We ran DFT-PBEsol on SrCa4CdSe6 (#12) (-2.4% equibiaxial strain in (010)) and found that its total (electronic + ionic) dielectric constant is 16.